DFT results

crystal	system	functional	remark	band position (harmonic approximation) [1/cm]
α-cristobalite SiO2(101) surface with 4.9 single silanol groups per nm²	band of the torsion of OH bonded to Si (mixed with the bend of OH bonded to Hf; one mode per cell) at the reacting site after the step Hf-O-H* + Ti(OMe)4 → Hf-O-Ti(OMe)3* + MeOH (earlier: HfCl4 binds at O-H and loses Cl as HCl, then H2O replaces the grafted group's Cl with OH, releasing HCl (three times)), slab model with a cell area of 1.6 nm²	rev-vdW-DF2	such values missed their lab check in r2SCAN+rVV10; the product may have lower forms	956